DFT results

Compound  Symmetry  Functional  Remark  Result
V-Rh-Ir compound V₂Rh₅Ir  No. 38  DFT (r2SCAN)  -  elastic modulus c11 557 GPa; elastic modulus c12 171 GPa; elastic modulus c13 171 GPa; elastic modulus c22 513 GPa; elastic modulus c23 175 GPa; elastic modulus c33 513 GPa
zirconium zinc silicide (Zr₅ZnSi₃)  No. 193  DFT (r2SCAN)  -  ε″ (interband, 3 eV) 14; ε″ (interband, 5 eV) 11
K₂(O₂)F₂  No. 14  DFT (r2SCAN)  -  μ_O 0.57 Bohr magnetons
Y₂(CN₂)₃  No. 167  DFT (r2SCAN)  -  E(VB) − E(VB−1) 0.00 eV
La4GaGe2  I-42d  DFT (r2SCAN)  -  450 nm reflectance 46 %; 550 nm reflectance 49 %; 633 nm reflectance 48 %; 650 nm reflectance 47 %
(NH₄)₂Fe₃(P₂O₇)₂·2H₂O  No. 14  r2SCAN+U+rVV10  -  m_h* (∥ b) 14 m0
cesium manganese actinium bromide (CsMnAcBr₆)  No. 163  r2SCAN+U+rVV10  -  net magnetic moment μ 0.56 μB per atom
cobalt aluminum silicide (Co₂AlSi)  No. 123  DFT (r2SCAN)  -  G-modulus 125 GPa; E-modulus 315 GPa; negative ratio of transverse to axial strain 0.26; theoretical density 6.64 g cm⁻³; bulk modulus −V(∂P/∂V) 219 GPa; universal elastic anisotropy index 0.26
Ta-Ru-Sn compound Ta₂Ru₃Sn₂  No. 160  DFT (r2SCAN)  -  bulk-to-shear modulus ratio 2.12; longitudinal acoustic velocity 5.33 km/s; transverse speed of sound 2.87 km/s; Debye-averaged speed of sound 3.20 km/s; Debye temperature T_D 368 K; minimum lattice thermal conductivity 0.92 W m⁻¹ K⁻¹
lead titanium oxide (PbTiO₃)  No. 14  DFT (r2SCAN)  -  conduction-band density-of-states effective mass 0.90 m0; electron effective density of states (Nc) at 300 K 2.1e+19 cm^-3; energy separation to the next conduction band 0.21 eV; hole eff. mass 1.3 m0; m_dh* 1.9 m0; effective density of states at the valence band edge at 300 K 6.8e+19 cm^-3
CrPd2Si3  Pmc21  DFT (r2SCAN)  metallic, and in good metals electrons carry most of the heat  bulk-to-shear modulus ratio 2.06; longitudinal acoustic velocity 6.43 km/s; transverse speed of sound 3.49 km/s; Debye-averaged speed of sound 3.90 km/s; Debye temperature T_D 485 K; minimum lattice thermal conductivity 1.3 W m⁻¹ K⁻¹
La4In5Ge2  P2/m  DFT (r2SCAN)  -  atomic volume 28.6 Å³/atom
Ti-Ni-Bi compound Ti₄NiBi₂  No. 140  DFT (r2SCAN)  -  Fermi-level DOS including spin-orbit effects 0.42 per eV per atom
Ba₂La₃Ti₂Nb₂O₁₅  No. 165  r2SCAN+U  -  NN Nb–O separation 1.87 Å; NN Ti–O separation 2.00 Å; NN La–O separation 2.49 Å; NN Ba–O separation 2.68 Å
lanthanum zinc fluoride (LaZnF₅)  No. 15  DFT (r2SCAN)  -  2p orbital population per F atom (occupied states) 5.6; barycentre of the filled part of the F 2p band referenced to the valence band edge E_v -2.49 eV
barium iron molybdenum oxide (BaFeMo₂O₈)  No. 12  hybrid DFT (HSE06)  -  calculated E_gap 2.37 eV
lanthanum magnesium chromium oxide (La₂MgCrO₆)  No. 12  r2SCAN+U  -  linear pressure coefficient of E_g -4.0 meV/GPa; calculated bandgap volume deformation potential α_V 0.66 eV; calculated a_V (lowest direct gap) 0.66 eV; relative change in magnetic moment per unit volumetric strain, (dM/M)/(dV/V) 0.32; bulk modulus −V(∂P/∂V) 165 GPa
Sr-Pb compound Sr₂Pb₃  No. 127  DFT (r2SCAN)  -  g(E_F) 0.50 per eV per atom
Mg-Hf-Al compound Mg₁₄HfAl  No. 38  DFT (r2SCAN)  -  ΔH_f 0.03 eV/atom
Ba3Gd2O5Br2  I4/mmm  hybrid DFT (HSE06)  -  calculated E_gap 4.85 eV
KNaAl₂O(AsO₄)₂  No. 62  DFT (r2SCAN)  -  NN As–O separation 1.64 Å; NN Al–O separation 1.82 Å; NN Na–O separation 2.24 Å; NN K–O separation 2.61 Å
titanium vanadium gallium nitride (TiVGaN)  No. 164  DFT (r2SCAN)  -  atomic volume 12.2 Å³/atom
lanthanum rhodium silicide (La₂RhSi)  No. 11  DFT (r2SCAN)  -  NN Rh–Si separation 2.47 Å; NN La–Rh separation 2.61 Å
Sc-Mg-Sn compound Sc₂MgSn₂  No. 36  DFT (r2SCAN)  -  ΔH_f -0.53 eV/atom